DFT results

Q: What does GGA-PBEsol give for Cu interstitial solute at the (10-12) TB in WC-type TaN (Γ = 1/0.69 atoms/nm²) (remark: not checked against measurements)?
A: The Rice-Wang change in work of separation per solute atom, solute at its most stable site on either fracture surface (negative if embrittling) is -2.33 eV.

Q: What does RPBE give for H at the Σ9 (221)[1-10] symmetric tilt grain boundary in fcc Rh (one solute atom per 0.87 nm²) (remark: only its sign in r2SCAN was checked against measurements)?
A: The Rice-Wang change in work of separation per solute atom, solute at its most stable site on either fracture surface (negative if embrittling) is -0.50 eV.

Task: estimate the GGA-PBEsol result for Mo at the Ru(0001)/TiN(111) coincidence interface with N-terminated TiN (A = 1.01 nm² per solute, coincidence lattice of 16:13 surface meshes, azimuthal rotation 13.9°, TiN strained by 0.3% and 0.3%) (remark: the same calculation in r2SCAN missed its lab check; an idealized interface, with no sites tried inside the TiN).
Answer: Rice-Wang change in cleavage work per impurity atom (negative when embrittling), impurity left on the TiN side of the cleaved interface 0.06 eV

Q: What does r²SCAN give for oxygen at the Σ9 (221)[1-10] symmetric tilt grain boundary in fcc iridium (Γ = 1/0.89 atoms/nm²) (remark: only its sign was checked against measurements)?
A: The ΔW_sep per solute atom (Rice-Wang), as-cleaved solute site, negative for embrittlement is -2.72 eV and the areal change in separation energy caused by the solute, with no solute rearrangement to other sites on the fracture surface is -0.49 J/m2.

Task: estimate the GGA-PBEsol result for solute H at the coherent Rh(111)/Ru(0001) heterointerface (interfacial solute density of one atom per 0.75 nm², 1:1 surface cells in coincidence at 0°, ruthenium layer strained by -0.6% and -0.6%) (remark: the same calculation in r2SCAN missed its lab check; an idealized interface, with no sites tried inside the Ru; the conductor would break within itself first).
Answer: change in Griffith work of interfacial separation per solute atom (Rice-Wang, negative if embrittling), solute on the ruthenium fracture surface -0.83 eV

Task: estimate the GGA-PBEsol result for Ag at the coincidence interface of Cu(111) with Al-terminated wurtzite AlN(0001) (one solute atom per 0.72 nm², matched at 13:9 surface cells, rotated by 13.9°, AlN strained by -2.2% and -2.2%) (remark: the same calculation in r2SCAN missed its lab check; an idealized interface, with no sites tried inside the AlN; the conductor would break within itself first).
Answer: change in Griffith work of interfacial separation per solute atom (Rice-Wang, negative if embrittling), solute on the copper fracture surface -0.28 eV

Q: What does RPBE give for the B atom at the [1-210]-axis symmetric tilt grain boundary on the (20-21) plane of hcp Ru (Γ = 1/0.72 atoms/nm²) (remark: only its sign in r2SCAN was checked against measurements)?
A: The Rice-Wang change in work of separation per solute atom, solute at its most stable site on either fracture surface (negative if embrittling) is -0.44 eV.

Task: estimate the RPBE result for Mg segregated at the Σ3 (112)[1-10] symmetric tilt grain boundary in fcc Cu (Γ = 1/0.63 atoms/nm²) (remark: only its sign in r2SCAN was checked against measurements).
Answer: Rice-Wang change in work of separation per solute atom, solute at its most stable site on either fracture surface (negative if embrittling) -0.15 eV